DFT results

[ωB97M-V/SMD//B3LYP-D4] intermediate in the aqueous cleavage of the Ge-S bond of Ge(OH)3-SGeH3 (a cluster model of sulfur-passivated germanium) by F⁻, 3 further explicit waters, etchant at 1 mol/L, associative path; at this point: adduct: Wiberg bond index of the Ge–S bond to the leaving group = 0.89, IAO atomic charge at the Ge centre = 1.52 e, charge of the departing S atom in the intrinsic atomic orbital basis = -0.50 e, Wiberg bond index of the newly formed Ge–F bond = 0.43